Computed values

CaB2Te4 in Cccm
functional: DFT (LDA)
formation energy: -0.2 eV/atom